Calculated properties

| Formula | Space group | Case | Method | Remark | Result |
|---|---|---|---|---|---|
| fourth intermediate in the aqueous cleavage of the Si-H bond of SiH2(NH2)-H (a cluster model of hydrogen-rich nitride or polysilazane) by OH⁻ | - | 3 further explicit waters, etchant at 1 mol/L, associative path; at this point: with the bond broken and a new group on the center | B3LYP-D4/C-PCM | - | Si-H bond distance (bond to the leaving group) 3.716 angstrom |
| ferroelectric o-phase (Pca21) ZrO2 (001) layer between two grounded W (110) contacts | - | single-domain, abrupt, 8 cation planes, bcc W strained to the film, polarization zero at cubic fluorite, top interface: 1/2 O out and 1/2 F in per outermost cation, polarization pointing at the top interface | RPBE on r2SCAN+rVV10 geometries | not checked against measurements; includes any change in the interface's reconstruction | energy change from the stoichiometric interface (relative to O2 and F2 at 0 K, uncorrected) 0.26 eV per O replaced |
| the gas-phase dissociative ionization e⁻ + WCl3Br2 → WCl2Br2⁺ + Cl + 2 e⁻ | - | - | CCSD(T)//ωB97X-D3(BJ) | not checked against measurements; some of this molecule's thresholds have a large triples correction | thermochemical threshold at 0 K 10.63 eV |
| bare Mo(110) | - | band of the rock of CH3 bonded to C (mixed with the bend of CH bonded to two C and three Mo; bend of CH bonded to two C, Mo and Pt; one mode per cell) at the reacting site after the step Pt(MeCp)Me3 → Pt(MeCp)Me2* + Me*, 1.1 nm² cell | rev-vdW-DF2 | not checked against measurements; other bonds also changed, which the equation doesn't show; the product may have lower forms | infrared intensity per cell for polarization perpendicular to the surface 0.0 km/mol |
| fluorinated MgO(111), with 13.1 bridging F per nm² | - | recoil ejection of Mg from the surface, kick along the outward normal to the Mg atom, which has 3 Mg-O and 3 Mg-F bonds to the surface and lies 0.96 Å below the highest atom, 0.91 nm² cell at 0 K, one trajectory after a recoil of 16.58 eV | r2SCAN molecular dynamics | - | net potential-energy increase ΔEp after 4.75 fs 1.12 eV; net potential-energy increase ΔEp after 9.74 fs 2.25 eV; net potential-energy increase ΔEp after 14.03 fs 2.40 eV; net potential-energy increase ΔEp after 19.34 fs 3.42 eV; net potential-energy increase ΔEp after 24.07 fs 5.11 eV; net potential-energy increase ΔEp after 30.46 fs 7.65 eV |
| pristine (10-10) face of AlN | - | ordered monolayer of the alcohol C4H10O (R-OH → RO* + H*, R = butyl, H* on a surface anion), surface density 3.24 molecules per nm², 1 in each cell | BEEF-vdW on rev-vdW-DF2 geometries | not checked against measurements | reaction energy per molecule relative to the uncoated surface and gas-phase molecules (negative = favorable) -3.31 eV |
| gas-phase ligand exchange CuCl + Si(CH3)3(N(CH3)2) → Cu(N(CH3)2) + SiCl(CH3)3 | - | - | PW6B95-D3(BJ)//ωB97X-D3(BJ) | not checked against measurements | heat of reaction ΔH at 298 K 89.3 kJ/mol |
| β-gallium sesquioxide | C2/m, monoclinic | Zn_Ga-H_i associate, Ga site surrounded by 4 O atoms averaging 1.84 Å away, m_tot(q = +1) = 1 μB, m_tot(q = 0) = 0 μB | HISS | the host also self-traps holes; such barriers missed their lab check, and real ones can be far lower | classical barrier for hole capture at charge state 0 (configuration-coordinate diagram) 0.00 eV; non-radiative hole-capture barrier by Marcus theory, starting from charge state 0 0.01 eV |